Computed values

DFT-r2SCAN predicts that SnSi2 (#44) has a volumetric mass density of 3.942 g/cm3, a mean nearest-neighbour (NN) spacing of 2.437 Å, a lattice constant a of 4.104 Å, a b-axis length of 12.32 Å, a c-axis length of 5.827 Å and a mean distance between the tin site and the 4 closest atoms of 2.589 Å.
DFT-PBE gives CdLaYO4 (#107) a volumetric mass density of 6.176 g/cm3, a mean nearest-neighbour (NN) spacing of 2.130 Å, a lattice constant a of 4.131 Å, a c-axis length of 12.74 Å and a mean distance between the cadmium site and the 6 closest atoms of 2.264 Å.
DFT-PBEsol gives In2GaP2Sb (#156) a volumetric mass density of 5.060 g/cm3, a mean nearest-neighbour (NN) spacing of 2.507 Å, a lattice constant a of 4.194 Å, a c-axis length of 10.41 Å and a mean distance between the phosphorus site and the 4 closest atoms of 2.510 Å.
DFT-PBEsol predicts that CuPt-ordered GaP0.5As0.5 has a volumetric mass density of 4.773 g/cm3 and a mean nearest-neighbour (NN) spacing of 2.379 Å.